Computed values

- H-passivated Si(001)-(2×1) with nonrebonded SB step edges, reaction H* + H* → H2(g) (recombinative desorption) at two neighbouring atoms of a step's edge (Si-H and Ge-H), 4.73 nm² supercell: transition-state theory on RPBE//r2SCAN+rVV10 (remark: r2SCAN+rVV10 missed its lab check on barriers; a spin crossing wasn't calculated; a state with two lone dangling bonds may have a lower, spin-polarized form) log10 of the rate constant in s⁻¹ at 400 °C -0.4, log10 of the rate constant in s⁻¹ at 600 °C 3.0, log10 of the rate constant in s⁻¹ at 800 °C 5.1, log10 of the rate constant in s⁻¹ at 1000 °C 6.6
- α-cristobalite SiO2(101) with 4.9 single silanols per nm², reaction Al-O-H* + Hf(NMe2)4 → Al-O-Hf(NMe2)3* + HNMe2 (next cycle's ligand exchange; following O-H* + AlMe3 → O-AlMe2* + CH4 and then O-AlMe2* + H2O → O-AlMe(OH)* + CH4 and then O-AlMe(OH)* + H2O → O-Al(OH)2* + CH4; the grafted Al is bonded to one O and one OH of the surface), 1.63 nm² cell: transition-state theory on rev-vdW-DF2//r2SCAN+rVV10 (remark: r2SCAN+rVV10 missed its lab check on barriers; a barrierless path may exist; a higher saddle may lie on the way; a lower path may exist; other bonds change too; the products lie above the transition state) log10(k/s⁻¹) from the adsorbed state at 100 °C 5.7, log10(k/s⁻¹) from the adsorbed state at 200 °C 7.2, log10(k/s⁻¹) from the adsorbed state at 300 °C 8.2, log10(k/s⁻¹) from the adsorbed state at 400 °C 8.9
- mono-F-terminated Si(100)-(2×1) (one F bonded to each dimer atom), etch step (*Ge)SiF3 + *Ge-F → *Ge + *Ge + SiF4(g) (SiF4 leaving, with a neighbour's F; once the site has reacted with 2 F2; Ge in place of two of the site's Si neighbours), 1.18 nm² supercell: transition-state theory on RPBE//r2SCAN+rVV10 (remark: r2SCAN+rVV10 missed its lab check on barriers) log10 of the rate constant for crossing the barrier (in s⁻¹) at 25 °C 5.8, log10 of the rate constant for crossing the barrier (in s⁻¹) at 250 °C 8.8, log10 of the rate constant for crossing the barrier (in s⁻¹) at 600 °C 10.5
- Mo(110) + 3.6 Cl nm⁻² (terrace), etch step *MoO2Cl + *Cl → MoO2Cl2(g) (the Mo is an adatom, and takes Cl from the terrace), 1.12 nm² supercell: transition-state theory on RPBE//r2SCAN+rVV10 (remark: not checked against measurements; the products lie above the transition state) log10 of the rate constant for crossing the barrier (in s⁻¹) at 25 °C 2.8, log10 of the rate constant for crossing the barrier (in s⁻¹) at 250 °C 7.0, log10 of the rate constant for crossing the barrier (in s⁻¹) at 600 °C 9.3
- RuAl(110) with 1.0 Br per nm² on its terrace, etch step *Al + *Br → AlBr(g) (the Al is an adatom, and takes Br from the terrace), 1.00 nm² cell: transition-state theory on RPBE//r2SCAN+rVV10 (remark: not checked against measurements; its electronic state is in doubt; r2SCAN+rVV10's magnetism here may be an artefact; the products lie above the transition state) log10 of the rate constant for crossing the barrier (in s⁻¹) at 25 °C 6.8, log10 of the rate constant for crossing the barrier (in s⁻¹) at 250 °C 9.3, log10 of the rate constant for crossing the barrier (in s⁻¹) at 600 °C 10.6
- β-Si$_{3}$N$_{4}$(0001), surface coverage 6.0 NH$_{2}$ nm⁻² and 6.0 NH nm⁻², reaction N-H* + SiH2Cl2 → N-SiH2Cl* + HCl (first ligand exchange), 1.50 nm² supercell: transition-state theory on r2SCAN+rVV10 (remark: this method missed its lab check on barriers; the products lie above the transition state; the saddle may be that of another motion) log10(k/s⁻¹) from the adsorbed state at 300 °C 9.7, log10(k/s⁻¹) from the adsorbed state at 400 °C 10.1
- H-covered Ge(001)-2×1, strained by −3.0% in its plane, reaction H* + H* → H2(g) (recombinative desorption; both atoms leave one Ge atom) with both atoms from the first of two neighbouring top atoms that aren't dimerised (GeH-H and GeH-H), 2.41 nm² cell: transition-state theory on r2SCAN+rVV10 (remark: this method missed its lab check on barriers) log10 of the rate constant in s⁻¹ at 300 °C -0.2, log10 of the rate constant in s⁻¹ at 400 °C 1.8, log10 of the rate constant in s⁻¹ at 500 °C 3.4
- otherwise H-covered Si(001)-2×1, with one Ga atom in the nearest like top site that isn't bonded to the site, reaction Cl* + H* → HCl(g) (recombinative desorption) at the two atoms of one dimer (Si-Cl and Si-H), no H on Ga, 2.36 nm² cell: transition-state theory on RPBE//r2SCAN+rVV10 (remark: r2SCAN+rVV10 missed its lab check on barriers; the products lie above the transition state; the saddle may be that of another motion) log10 of the rate constant in s⁻¹ at 400 °C -3.8, log10 of the rate constant in s⁻¹ at 600 °C 0.5, log10 of the rate constant in s⁻¹ at 800 °C 3.2, log10 of the rate constant in s⁻¹ at 1000 °C 5.1
- fluorinated m-HfO$_{2}$($\bar{1}$11) with 18.3 F/nm², etch step *HfF4 + *O + HF(g) + HF(g) → *HfF4-F + *O-H + HF(g) (HF splitting its H-F bond over HfF4 and O, with a second HF as the proton's relay), site with one Hf atom initially bonded to three O (1.96, 1.98, 2.22 Å) and four F (2.01, 2.05, 2.14, 2.34 Å), 1.31 nm² surface cell: transition-state theory on r2SCAN+rVV10 (remark: not checked against measurements; the products lie above the transition state; the surface is metastable, as it has a lower form) log10(k/s⁻¹) from the adsorbed state at 25 °C -7.9, log10(k/s⁻¹) from the adsorbed state at 250 °C 0.7, log10(k/s⁻¹) from the adsorbed state at 600 °C 5.3